We ran r2SCAN on Mg3Fe2Ga [Fd-3m] and found that its volume is 17.3 Å³/atom.

We ran r2SCAN on Fe11Ge5 [P4/mmm] and found that its shear modulus is 40.5 GPa, its Young's modulus is 111 GPa, its Poisson ratio is 0.38, its density is 8.06 g/cm³, its hydrostatic bulk modulus is 152 GPa and its universal anisotropy index is 7.1.

We ran r2SCAN on Co4InSn6 [I-42m] and found that its unscreened plasma energy of free electrons is 3.16 eV, its lowest plasmon is 14.54 eV, its sunlight absorbed by an opaque piece is 49 %, its daylight through a 10 nm film is 20 %, its width of hyperbolic range is 0.00 eV and its mean interband ε2 from 800 to 2500 nm is 20.

We ran r2SCAN on CePdP [P6_3/mmc] and found that its net magnetic moment is 0.34 μB/atom.

When C13H15FO2 [P-1] is calculated with r2SCAN+rVV10 shifted to the HSE06 gap, the onset of direct absorption at 1 per μm is 5.60 eV, the computed onset above band gap is 0.08 eV, the onset of direct absorption at 10 per μm is 5.64 eV, the direct absorption at 589 nm is 0.00 per μm and the efficiency of an ideal solar cell 0.5 μm thick by direct absorption is 0.0 %.

When Fe6CoPd [R-3m] is calculated with r2SCAN with spin–orbit coupling, the orbital moments (spins along c, Co) is 0.067 μB, the orbital moments (spins along c, Pd) is 0.050 μB, the orbital moments (spins along a, Co) is 0.067 μB and the orbital moments (spins along a, Pd) is 0.050 μB.

When HfNi12Al3 [P4/mmm] is calculated with r2SCAN (remark: metallic, and in good metals electrons carry most of the heat), the bulk over shear modulus is 2.01, the longitudinal sound speed is 6.16 km/s, the transverse sound speed is 3.37 km/s, the mean sound speed is 3.76 km/s, the Debye temperature is 498 K and the minimum lattice thermal conductivity is 1.4 W/(m K).

When Zr6BCl14 [Cmce] is calculated with r2SCAN, the bulk modulus is 24 GPa.

When scheelite-type NaLaMo2O8 [I-4] is calculated with r2SCAN, the mean Bader charge (Na) is 0.91 e, the mean Bader charge (La) is 2.30 e, the mean Bader charge (Mo) is 2.75 e and the mean Bader charge (O) is -1.09 e.

When YbSiO3 [Pm-3m] is calculated with r2SCAN, the states at the Fermi level per eV per atom of its element (Yb 5d) is 0.002, the states at the Fermi level per eV per atom of its element (Yb 4f) is 1.05, the states at the Fermi level per eV per atom of its element (Si 3p) is 0.00 and the states at the Fermi level per eV per atom of its element (O 2p) is 0.004.

When HgIn4Br4 [C2/m] is calculated with r2SCAN+rVV10, the computed least direct gap with spin-orbit coupling is 1.31 eV.

When CaMg2Zn2In2 [R-3m] is calculated with r2SCAN, the width of hyperbolic range is 0.00 eV and the mean interband ε2 from 800 to 2500 nm is 27.